DFT results

H₂ adsorbed on Mo(110) with an I precoverage of 6.2 nm⁻², supercell area of 1.12 nm²; rev-vdW-DF2; shortest H-Mo distance (adsorbate H, surface Mo) 1.91 Å; d(H–H) in the adsorbate 0.86 Å